Calculations on Se(As) (site 3 of 3) in Al6P2As3Sb (No. 156) (1 out of 12) with r2SCAN yield a substitution energy of 0.68 eV.

Calculations on Se(S) (site 3 of 4) in HgZn3S4 (No. 6) (1 out of 16) with MACE-MPA-0 (machine-learned potential) yield a substitution energy of 0.09 eV.

With vdW-DF2, we obtain for a Be atom occupying an Ag lattice site in chalcopyrite AgInSe2 (I-42d, no. 122) (1 in 8) a substitution energy of -0.15 eV.

Calculations on N(B) (next to 4 Ru) in Ca2Ru3CoB4 (No. 115) (1 out of 16) with r2SCAN yield a substitution energy of 0.50 eV.

Calculations on Ta substituting for Sc (site 3 of 3) in Sc5Ti3N8 (R-3m) (1 in 10) with r2SCAN+SOC (remark: doubtful: it includes the strain energy of another functional's geometry) yield a substitution energy of 1.95 eV.

With PBEsol, we obtain for Pt(Ni) (12-fold site) in ZrNi5Si (No. 123) (1 out of 20) a substitution energy of -0.82 eV.

Calculations on Pd(Pt) in Y4Rh3Pt (No. 123) (1 out of 4) with PBEsol yield a substitution energy of 0.58 eV.

With SevenNet-l3i5 (machine-learned potential), we obtain for Cr substituting for Ti in L12 TiIr3 (Pm-3m) (1 in 8) a substitution energy of 2.12 eV.

Calculations on Se(S) in braggite PdPt3S4 (1 out of 16) with vdW-DF2 (remark: doubtful: it includes the strain energy of another functional's geometry) yield a substitution energy of 0.49 eV.

With LDA, we obtain for Cl(S) (site 1 of 3) in Zn6S3SeTe2 (No. 1) (1 out of 6) (remark: doubtful: it includes the strain energy of another functional's geometry) a substitution energy of 1.24 eV.

Calculations on Bi substituting for V in Hf2TiV2S10 (P-3m1) (1 in 6) with rVV10 yield a substitution energy of 1.94 eV.

With PET-MAD-S 1.6 (machine-learned potential), we obtain for Ga(Si) in SrRhGeSi2 (No. 107) (1 out of 10) a substitution energy of -0.07 eV.

Calculations on Si substituting for As (site 4 of 7) in Ga4Al3As7 (Imm2) (1 in 14) with PBEsol yield a substitution energy of 1.39 eV.

With LDA, we obtain for Cd(Y) (site 2 of 2) in CaY2ZrO6 (No. 146) (1 out of 8) a substitution energy of 8.41 eV.

With LDA, we obtain for P(S) in Cu2Al2STe3 (No. 5) (1 out of 4) (remark: doubtful: it includes the strain energy of another functional's geometry) a substitution energy of 1.47 eV.

Calculations on Li(Ag) (5-fold site) in La2Ag3InAl4 (No. 115) (1 out of 12) with HSE06 yield a substitution energy of 0.67 eV.

With LDA, we obtain for Sc(Ir) in Ba2IrO4 (No. 139) (1 out of 5) (remark: doubtful: it includes the strain energy of another functional's geometry) a substitution energy of -8.50 eV.

With AM05, we obtain for Ag(Au) in BaMgAu2Ga (No. 119) (1 out of 10) (remark: doubtful: it includes the strain energy of another functional's geometry) a substitution energy of 0.80 eV.

With LDA, we obtain for Cd(Al) in RbAlC2O6 (No. 148) (1 out of 4) (remark: doubtful: it includes the strain energy of another functional's geometry) a substitution energy of 7.22 eV.

With r2SCAN, we obtain for tantalum-site vanadium in TaNb2Mo3 (No. 35) (1 out of 4) a substitution energy of 0.10 eV.

With r2SCAN, we obtain for Mn substituting for Fe in FePdNi2N (P4/mmm) (1 in 6) a substitution energy of -0.68 eV.

Calculations on F(O) (next to 2 Ir and 1 Ru) in RuIrO4 (No. 65) (1 out of 16) with SevenNet-l3i5 (machine-learned potential) yield a substitution energy of -0.57 eV.

With MS-PBEl, we obtain for Au(Si) in Fe5Si3 (No. 193) (1 out of 12) (remark: doubtful: it includes the strain energy of another functional's geometry) a substitution energy of 2.25 eV.

With HSE06, we obtain for Re(Nb) in A15 Nb3Si (No. 223) (1 out of 24) (remark: doubtful: the cell isn't fully relaxed) a substitution energy of -0.50 eV.

Calculations on Al(Ge) in SnPtGe (No. 216) (1 out of 8) with r2SCAN (remark: doubtful) yield a substitution energy of -1.16 eV.

With r2SCAN-L, we obtain for Hf(W) in VWGeSi3 (No. 38) (1 out of 6) (remark: doubtful: it includes the strain energy of another functional's geometry) a substitution energy of 0.20 eV.

Calculations on Br(B) (site 4 of 4) in beta-B3Si (1 out of 48) with TPSS (remark: doubtful: it includes the strain energy of another functional's geometry) yield a substitution energy of 6.99 eV.

With MACE-MPA-0 (machine-learned potential), we obtain for Ce(Ti) in tetragonal strontium titanium trioxide (1 out of 8) a substitution energy of 0.95 eV.

Calculations on As(S) (site 1 of 4) in In3GaS4 (No. 10) (1 out of 16) with vdW-DF-C09 (remark: doubtful: it includes the strain energy of another functional's geometry) yield a substitution energy of 1.82 eV.

Calculations on Cd(Ga) in Ir2ZnGa (No. 225) (1 out of 8) with AM05 (remark: doubtful: it includes the strain energy of another functional's geometry) yield a substitution energy of 2.12 eV.

Calculations on Y(Cd) in cadmium indium oxide (CdIn2O4) (No. 141) (1 out of 4) with HSE06 (remark: doubtful: it includes the strain energy of another functional's geometry) yield a substitution energy of -4.86 eV.

With LDA, we obtain for As substituting for O (site 4 of 5) in Bi2Se3O10 (C2/c) (1 in 20) (remark: doubtful: it includes the strain energy of another functional's geometry) a substitution energy of 4.41 eV.